Ca2 Ge1 S3 [#71] by DFT-r2SCAN → bulk over shear modulus 1.55, longitudinal sound speed 6.16 km/s, transverse sound speed 3.63 km/s, mean sound speed 4.02 km/s, Debye temperature 426 K, minimum lattice thermal conductivity 0.94 W/(m K)
Mn3 Pd2 Pt3 [#65] by DFT-r2SCAN → sizes of spin moments (with spin-orbit coupling, Mn) 4.06 μB, sizes of spin moments (with spin-orbit coupling, Pt) 0.10 μB, net spin moment (with spin-orbit coupling) 4.27 μB per formula unit
Co1 In2 Zr6 [#189] by DFT-r2SCAN → shear modulus 51.5 GPa, Young's modulus 133 GPa, Poisson ratio 0.29, density 7.15 g/cm³, hydrostatic bulk modulus 105 GPa, universal anisotropy index 0.02
Li1 Se3 Th1 Tl1 [#63] by r²SCAN+rVV10 shifted to the HSE06 gap → onset of direct absorption at 1 per μm 3.17 eV, calculated onset above band gap 0.56 eV, onset of direct absorption at 10 per μm 3.39 eV, direct absorption at 589 nm 0.00 per μm, efficiency of an ideal solar cell 0.5 μm thick by direct absorption 2.8 %
Br3 In1 Zn1 [#1] by DFT-HSE06 → calculated band gap 3.70 eV
PbMnGe2Cl8 [P-1] by r²SCAN+U+rVV10 → hole mass (at 6° from b) 2.2 m_e, hole mass (at 6° from the normal to the bc plane) 6.6 m_e, hole mass (at 2° from the normal to the ab plane) 36 m_e
Ir2 Mg1 Sc1 [#123] by DFT-r2SCAN → absorption of a small sphere in water (400 to 700 nm) 19 μm²/μm³, absorption of a small sphere in water (700 to 1350 nm) 7.2 μm²/μm³
C$_{11}$H$_{11}$BrN$_2$O$_2$S [#2] by DFT-HSE06 → calculated least direct gap 3.80 eV, calculated band gap with spin-orbit coupling 3.80 eV
Mg1 Pt1 Rh1 Ti1 [#216] by DFT-r2SCAN → wavelength (dip in reflectance) 420 nm, reflectance (dip in reflectance) 45 %
Ba2P6O17 [P21] by DFT-r2SCAN → distance to the next valence band 0.00 eV
La4Pt5Au2 [P2/m] by DFT-r2SCAN → absorption of a small sphere in water (400 to 700 nm) 15 μm²/μm³, absorption of a small sphere in water (700 to 1350 nm) 7.9 μm²/μm³
Ca6 Ga1 Mg5 [#71] by DFT-r2SCAN → states at the Fermi level per eV per atom of its element (Ca 3d) 0.66, states at the Fermi level per eV per atom of its element (Ga 4s) 0.024, states at the Fermi level per eV per atom of its element (Ga 4p) 0.72